DFT results

1. non-crystalline SiO2 with 4.1 surface OH groups per square nanometer, reaction O-H* + SiHCl3 → O-SiHCl2* + HCl, 1.45 nm² periodic slab model: r2SCAN+rVV10 (remark: this method missed its lab check on barriers; one patch of a glass that a learned potential made; the reference surface relaxed to a lower form; the slab has a lower form) transition-state level, with the zero of energy at the separated reactants 0.16 eV
2. a-MoO3 surface (4.1 OH nm⁻²) representing the native oxide of molybdenum, reaction RuO4 → RuO4 (which only trades O with the surface, and is left with no bond to it), 1.46 nm² periodic slab model: HSE06-D3(BJ)//r2SCAN+rVV10 (remark: r2SCAN+rVV10 missed its lab check on barriers; from a constrained structure, not a true saddle; one patch of a glass that a learned potential made) activation energy E_a referenced to the adsorbed state 1.40 eV, transition-state level, with the zero of energy at the separated reactants 0.98 eV
3. shorted Hf0.5Zr0.5O2 FeCAP (Pca21 phase, (001) orientation) with NbN(110) on both sides, NaCl-type NbN strained onto a cation-ordered film of 8 cation planes, sharp-interface monodomain model, polarization relative to the cubic CaF₂-type structure: HSE06 band edges on the r2SCAN+rVV10 line-up (remark: this method missed its lab check) n-type Schottky barrier with polarisation pointing away from the interface 2.20 eV, n-type SBH (polarization into the interface) 0.85 eV, Φ_p (P pointing away from the interface) 3.55 eV, hole Schottky barrier height with polarization pointing toward the interface 4.90 eV
4. gas-phase dissociation GeF4(NCMe)⁺ (in loosely held pieces) → GeF3(NCMe)⁺ + F, NCMe: acetonitrile: ωB97M-V//ωB97X-D3(BJ) (remark: not checked against measurements) ΔE of dissociation at 0 K 0.15 eV